Calculated properties

r2SCAN+rVV10 predicts that trigonal HfTe2(0001) on trigonal ZrTe2(0001) has an ideal work of separation of 0.342 J m-2, a shortest interfacial contact distance of 3.98 Å and a Φ(HfTe2) − Φ(ZrTe2) of -0.135 eV. r2SCAN+rVV10 predicts that trigonal SrMg2Bi2(0001) on trigonal BaMg2Bi2(0001), lattice match 2 has an ideal work of separation of 1.24 J m-2, a shortest interfacial contact distance of 2.95 Å and an interface dipole barrier of 0.0192 eV. r2SCAN+rVV10 gives cubic NaBr(100) on cubic LaP(100), lattice match 2 an ideal work of separation of 0.504 J m-2, a shortest interfacial contact distance of 2.88 Å and an interface dipole barrier of -0.280 eV. r2SCAN+rVV10 gives cubic KCl(100) on cubic ErNiSb(100) an ideal work of separation of 0.717 J m-2, a shortest interfacial contact distance of 2.68 Å and an interface dipole barrier of -2.50 eV. r2SCAN+rVV10 gives β-PbF2(110) on cubic CdSe(110) an ideal work of separation of 0.633 J m-2, a shortest interfacial contact distance of 2.24 Å and an interface dipole barrier of -0.931 eV. r2SCAN+rVV10 predicts that hexagonal Mg(10-10) on orthorhombic AlGaN2(010) [wurtzite (10-10)] (remark: this method failed a lab check: work of separation) has an ideal work of separation of 2.25 J m-2. r2SCAN+rVV10 gives rutile RuO2(101) on cubic InP(110) (remark: this method failed a lab check: work of separation) an ideal work of separation of 1.16 J m-2. r2SCAN+rVV10 gives fcc Pt(100) on cubic ZnSe(100), lattice match 2 (remark: this method failed a lab check: work of separation) an ideal work of separation of 2.58 J m-2. r2SCAN+rVV10 predicts that hexagonal WS2(0001) on hexagonal MoTe2(0001) has an ideal work of separation of 0.321 J m-2, a shortest interfacial contact distance of 3.67 Å and an interface dipole barrier of 0.0500 eV. r2SCAN+rVV10 gives rhombohedral AgInO2(01-12) on rhombohedral AgScO2(01-12) an ideal work of separation of 1.95 J m-2, a shortest interfacial contact distance of 2.13 Å and an interface dipole barrier of 0.450 eV. r2SCAN+rVV10 gives hexagonal Co(10-10) on anti-ThCr2Si2-type Gd2BiO2(001) an ideal work of separation of 3.11 J m-2, a shortest interfacial contact distance of 2.93 Å and a Φ(Co) − Φ(Gd2BiO2) of 0.878 eV. r2SCAN+rVV10 predicts that tetragonal BaMoO4(001) on cubic ZrOS(100) has an ideal work of separation of 1.51 J m-2, a shortest interfacial contact distance of 2.15 Å and an interface dipole barrier of -1.46 eV. r2SCAN+rVV10 predicts that cubic GaAs(100) on 1:2 ordered perovskite Ba3MgNb2O9(01-11), lattice match 3 has an ideal work of separation of 1.21 J m-2, a shortest interfacial contact distance of 1.87 Å and an interface dipole barrier of 0.635 eV. r2SCAN+rVV10 gives hexagonal Zr(10-10) on tetragonal Nb3Si(120) an ideal work of separation of 4.22 J m-2, a shortest interfacial contact distance of 2.67 Å and a Φ(Zr) − Φ(Nb3Si) of -0.476 eV. r2SCAN+rVV10 gives SiO2(001) [P43212] on tetragonal SnO2(110) an ideal work of separation of 1.72 J m-2, a shortest interfacial contact distance of 1.63 Å and an interface dipole barrier of 1.67 eV. r2SCAN+rVV10 gives rhombohedral GaF3(11-20) on β-TeO3(11-20) an ideal work of separation of 2.28 J m-2, a shortest interfacial contact distance of 1.86 Å and an interface dipole barrier of 0.208 eV.